Computed values

## P42/nmc-phase HfO2 whose cation sites are 12.5% Sc and whose O sites are 3.12% vacant, the vacancies compensating the dopant, Hf28Sc4O62 SQS supercell, one configuration, matched to the polar phase's (111) plane at +2% biaxial strain, own lowest-energy orientation
LDA results
remark: the same calculation in r2SCAN+rVV10 missed its lab check; the tetragonal cell is distorted, and is tetragonal only on average
ε_r^S (static, mean): 26.0
static permittivity normal to the film at fixed strain, with its fourfold axis at about 55° to the film's normal: 22.4
ε_min^S (static, smallest principal value): 20.0
median principal value of the static relative permittivity tensor, constant strain: 27.8
largest principal static dielectric constant at fixed strain: 30.3

## TiO2:Ba,F (rutile, 1 Ba_Ti + 2 F_O in 16 f.u.), most stable of the configurations considered, sp. gr. P1, a ≤ b (ideal rutile axes), single domain at 0 K, cell fixed at its stress-free shape and volume
r2SCAN+rVV10 with PBEsol's Born charges and ε∞ results
remark: this method missed its lab check; the rutile cell is partly reconstructed; the rutile cell can't hold a distortion that may lower it; undoped rutile TiO2 comes out much too soft
mean zero-frequency dielectric permittivity ε(0): 113
static k-value in the a direction: 80.7
static dielectric constant along b: 68.6
static permittivity parallel to the c axis: 191